Simulation summary

At the HSE level, GdTeBr (space group Pmmn) shows a calculated band gap of 2.08 eV.
At the HSE level, TaPtZnO₆ (space group P4₂nm) shows a calculated band gap of 0.07 eV.
According to HSE, Ba₄SeCl₆ (space group Imm2) has a calculated band gap of 3.65 eV.
According to r²SCAN, CuMgBa (space group P6̄2m) has a calculated band gap of 0.00 eV.
According to HSE, CdSrBaAsP (space group Cmc2₁) has a calculated band gap of 1.45 eV.
According to r²SCAN, AlRhCoHf (space group F4̄3m) has a calculated band gap of 0.00 eV.
At the HSE level, HoSmNCl₃ (space group C2/m) (remark: 4f levels left out) shows a calculated band gap of 3.06 eV.
According to HSE, C₂₀H₂₈N₈Na₂NiO₆ (space group P1̄) has a calculated band gap of 4.30 eV.
At the HSE level, Mn₂SrAs₂ (space group I4/mmm) shows a calculated band gap of 1.04 eV.
At the r²SCAN level, Al₂PtRhNi₂Ti₂ (space group P4̄m2) shows a calculated band gap of 0.00 eV.
According to HSE, OsCaBa₂O₆ (space group Fm3̄m) has a calculated band gap of 0.79 eV.
At the HSE level, La10Se19 (space group P42/n) shows a calculated band gap of 1.05 eV.
At the HSE level, NpCrSr₂O₆ (space group I4/m) shows a calculated band gap of 3.09 eV.
At the r²SCAN level, InWZr₂ (space group P4/mmm) shows a calculated band gap of 0.00 eV.
At the HSE level, C₁₃H₁₅NO₃ (space group Cc) shows a calculated band gap of 4.85 eV.
At the HSE level, LiHAt (space group C2/m) shows a calculated band gap of 4.95 eV.
At the HSE level, RhY₃Se₂ (space group Immm) shows a calculated band gap of 0.00 eV.
At the HSE level, Eu₂Ba₃Si₂N₆ (space group C2/c) shows a calculated band gap of 1.12 eV.
According to HSE, UMnLiS₄ (space group Imma) has a calculated band gap of 1.03 eV.
According to HSE, C₅H₅N₉O₆ (space group P1̄) has a calculated band gap of 3.64 eV.
According to HSE, MnCa₂Sb₂ (space group Cmc2₁) has a calculated band gap of 1.11 eV.
According to HSE, Mn6TaO12 (space group R-3) has a calculated band gap of 0.00 eV.
At the r²SCAN+rVV10 level, AlAgBrCl₃ (space group P1) shows a calculated band gap of 3.89 eV.
At the HSE level, buetschliite (K₂CaC₂O₆) shows a calculated band gap of 6.35 eV.
At the GW (G0W0 from r²SCAN) level, Ba₂Nb₆O₂₁Te₂ (space group C2/m) shows a calculated band gap of 3.90 eV.
At the r²SCAN+rVV10 level, ZnLa₆N₂ (space group I4/mmm) shows a calculated band gap of 0.00 eV.
According to r²SCAN+rVV10, SnRb₂Br₃Cl (space group Immm) has a calculated band gap of 1.24 eV.
At the HSE level, PtErAs (space group P6₃/mmc) (remark: 4f levels left out) shows a calculated band gap of 0.00 eV.
At the HSE level, KNaCmTaO₅ (space group P4/nmm) shows a calculated band gap of 4.31 eV.
At the HSE level, zinc metasilicate (space group Pbca) shows a calculated band gap of 5.54 eV.
At the HSE level, C₂₆H₃₆MnN₂O₁₄ (space group P1̄) shows a calculated band gap of 4.02 eV.
According to r²SCAN+rVV10, GaPoBr (space group Pnnm) has a calculated band gap of 1.69 eV.